DFT results

- H3PO4-aided aqueous reaction of water with the SiGe model cluster GeH2(OH)-SiH3 that breaks the Ge–Si bond, 3 further explicit waters, etchant at 1 mol/L, direct path with no adduct: PBE0-D3(BJ)/SMD//B3LYP-D4 (remark: this method missed its lab check; the change with temperature is unreliable; ωB97M-V's barriers for Ge and SiGe are far above those from measured etch rates) log10 of the reaction rate per bond in 1/s from the Eyring equation at 80 °C with 1 M etchant -12.7, log10 of the reaction rate per bond in 1/s from the Eyring equation at 160 °C with 1 M etchant -9.7
- hydroxylated monoclinic HfO2(-111), with 2.3 terminal OH and 2.3 bridging OH per nm², reaction O-H* + ZrCl4 → O-ZrCl3* + HCl (first ligand exchange), 1.31 nm² cell: ωB97M-V//r2SCAN+rVV10 (remark: r2SCAN+rVV10 missed its lab check on barriers; a lower path may exist; other bonds change too) barrier height referenced to the adsorbed state 1.28 eV, overall energy barrier including desorption (largest rise from any state to a later one) 1.28 eV
- the aqueous cleavage of the Sn-O bond of Sn(OH)-OSnOH (a cluster model of SnO) by F⁻, 3 further explicit waters, etchant at 1 mol/L, a path on which the metal first binds the new group: ωB97M-V/C-PCM//B3LYP-D4 (remark: this method missed its lab check; the change with temperature is unreliable; the metal has fewer neighbors than in many solids, so may react far more easily than its film; the metal may hold too few waters; ωB97M-V's barriers on metals are below measured ones; forms with a further bridge, which can be much lower, were left out) log10 of the reaction rate per bond in 1/s from the Eyring equation at 80 °C with 1 M etchant 9.5
- Al-doped SrZrO3 perovskite with 1 Al on Zr sites and 1 interstitial hydrogen per 8 f.u., lowest arrangement found, stress-free, space group P1, pseudocubic axes a ≤ b ≤ c: LDA (remark: not checked against measurements) a-axis lattice constant 3.988 angstrom, cell length b 4.024 angstrom, cell length c 4.056 angstrom, cell volume per formula unit 65.09 Å^3, mean bridging-anion bond angle between neighbouring octahedra 158.2 deg, maximum deviation of the cell angles from 90° 0.2 deg
- monoclinic Ga2O3, pair made of a fluorine atom occupying an oxygen lattice site and a vacancy on the gallium sublattice (F_O–V_Ga), on the Ga site with 4 O neighbours at a mean 1.84 Å and the O site with 3 Ga neighbours at a mean 1.91 Å, net spin 1 μB at charge -1 and 0 μB at charge -2, in a metastable form at charge -1: r2SCAN + one-dimensional multiphonon theory with HSE06 coupling (remark: the host also self-traps holes; from an extrapolated curve; other routes probably dominate; such values missed their lab check badly, and real capture can be far faster) σp (direct multiphonon, 300 K, q = -2) 5e-15 cm²
- MgO (Fm-3m), N on O's site next to Ti on Mg's site, charge 0, spin 1/2, about C4v symmetry, nucleus: Ti with 1 N at 1.89 Å and 5 O at 2.13 to 2.20 Å, part of the defect and with the most spin: DD-PBE0 on HSE06 geometries (remark: not checked against measurements) ⁴⁷Ti quadrupolar coupling constant 7.25 MHz
- beta-Si3N4 (P63/m), pair made of a phosphorus atom occupying a silicon lattice site and interstitial oxygen (P_Si–O_i), net spin 0 μB at charge +1 and 1 μB at charge 0, in a metastable form at charge +1: HSE06 (remark: it has rearranged away from the named sites; the pair isn't bound at some charges; such values missed their lab check) reorganization energy in charge state 0, from the optimized geometry of charge state +1 3.93 eV
- oxidation of the Si–Ge bond in the SiGe cluster model Si(GeH3)(OH)2-GeH3 by HO2⁻ in water, 2 further explicit waters, etchant at 1 mol/L, multistep oxidation: PBE0-D3(BJ)/SMD//B3LYP-D4 (remark: this method missed its lab check; the change with temperature is unreliable; rough, as its top isn't a saddle; ωB97M-V's barriers for Ge and SiGe are far above those from measured etch rates) log10 of the reaction rate per bond in 1/s from the Eyring equation at 80 °C with 1 M etchant 7.5
- two-Si-coordinated N dangling bond with extra H near the interface of Si3N4 and the polar faces of GaN, 2.7 Å into the amorphous Si3N4 from interface 1, the Ga face, (0001), of GaN against Si3N4: r2SCAN (remark: one site in one model; the carrier is trapped on other atoms nearby; a lower structure may be missing; a form with H as a separate proton is probably lower; not checked against measurements) H binding energy, EF at the top of the GaN valence band, reference interstitial H 1.8 Å into amorphous Si3N4, positive when bound -0.45 eV
- c-In2O3, pair made of a carbon atom occupying an oxygen lattice site and a tin atom occupying an indium lattice site (C_O–Sn_In), charge 0, C1 symmetry: PBEsol at r2SCAN's lattice bond length r(C–Sn) in the defect centre 2.119 angstrom
- cubic Ni (Fm-3m), in tension along [111], other stresses relaxed: r2SCAN (remark: not checked against measurements; in PBEsol an instability sets in before the peak) nominal tensile strain at the stress maximum 25 %
- alpha-Al2O3, carbon atom occupying an oxygen lattice site (C_O), net spin 2 μB at charge 0 and 1 μB at charge -1: HISS ΔQ (0/-1) 1.53 amu^½ Å, maximum ionic displacement between the 0 and -1 charge states 0.11 angstrom
- α-SnO (P4/nmm), interstitial hydrogen (H_i), charge +1, C1 but nearly Cs symmetry: RPBE at r2SCAN's lattice (remark: the structure may be metastable in r2SCAN) bond length r(H–O) in the defect centre 0.992 angstrom
- non-crystalline In–Ga–Zn oxide with [In]:[Ga]:[Zn] = 5:1:3, In atom (bonded to 6 O at 2.09 to 2.26 Å), defect-free, quenched sample 5: HSE06 on r2SCAN geometries (remark: such values missed their lab check, which had only other elements; a learned potential made the glass) QCC C_Q for In-115 -141 MHz
- rutile GeO2 (P42/mnm), pair made of a nitrogen atom occupying an oxygen lattice site and a nitrogen atom occupying an oxygen lattice site (N_O–N_O), charge 0, spin 1, about C2h symmetry, nucleus: O with 3 Ge at 1.88 to 1.92 Å, 2.69 Å from the atom with the most spin, mean of 4 alike: PBEsol on HSE06 geometries isotropic hyperfine interaction with the oxygen-17 nucleus -2.38 MHz, axial component of the ¹⁷O hyperfine tensor, (A∥ − A_iso)/2 -2.32 MHz, ¹⁷O nuclear quadrupole coupling e²Qq/h 7.47 MHz, net unpaired spin inside the atomic Voronoi polyhedron 0.026 electrons
- solution-phase reaction S(O)2(OH)(OOH) + GeH(SiH3)3 → H2SO4 + Ge(OH)(SiH3)3 (solvent: water), undissociated molecules at 1 mol/L in pure water, no explicit solvent: LC-ωPBE-D3(BJ)/SMD//B3LYP-D4 (remark: checked against only a few measurements) G(products) − G(reactants) at 25 °C -365.9 kJ mol⁻¹